DFT results

compound  symmetry  method  remark  transverse speed of sound in a polycrystal [km/s]  elastic Debye temperature [K]
orthorhombic BAl<sub>3</sub>P<sub>3</sub>Sb  Pmm2  PBEsol  -  3.411  419.7
trigonal SnIrBaO<sub>6</sub>  P312  PBEsol  not the ground state  2.293  306.3
monoclinic Tl<sub>2</sub>LaAcSe<sub>2</sub>S<sub>2</sub>  P2/m  MACE-MPA-0 (machine-learned potential)  -  1.677  174.4
2H-germanium carbide  -  r2SCAN  -  5.239  750.9
K4Pb2Bi3Sb  Cm  PET-MAD-S 1.6 (machine-learned potential)  -  1.100  103.4
tetragonal Cu<sub>3</sub>Rh<sub>2</sub>  I4/mmm  PBEsol  -  2.463  357.0
orthorhombic GaAlAu<sub>4</sub>Ba<sub>2</sub>Ge<sub>2</sub>  C222  PET-OMat-S (machine-learned potential)  -  1.407  163.7
tetragonal AuAgCo<sub>4</sub>Hf<sub>2</sub>  I4/mmm  PET-OMat-S (machine-learned potential)  -  2.589  353.1
monoclinic Ge<sub>2</sub>SnTe<sub>2</sub>S<sub>2</sub>  Cm  rev-vdW-DF2  -  1.431  160.0
monoclinic CdSbO<sub>2</sub>I  P2<sub>1</sub>/m  r2SCAN  -  1.525  185.6
cubic CdMg<sub>3</sub>Se<sub>4</sub>  P-43m  r2SCAN  -  2.105  235.3
monoclinic Mg<sub>2</sub>Ca<sub>2</sub>Sr<sub>2</sub>AsP<sub>3</sub>  Cm  PET-OMat-S+D3(BJ) (machine-learned potential)  -  3.222  366.5
PtAu  Pmma  PBEsol  -  1.461  195.6
monoclinic Fe<sub>10</sub>SiGe  C2/m  SevenNet-l3i5 (machine-learned potential)  -  2.749  408.7
YNiB2  Amm2  r2SCAN  -  3.485  485.1
monoclinic PbCdSe<sub>2</sub>  C2/m  PBEsol  -  1.801  204.4
TiNb2Mn3  P4/mmm  PBEsol  -  3.276  459.1
Hf2Pd3PtAu2  C222  PET-OMAD-S (machine-learned potential)  -  2.196  289.2
orthorhombic Sn<sub>2</sub>GeSiO<sub>8</sub>  Cmmm  PBEsol  -  4.327  658.5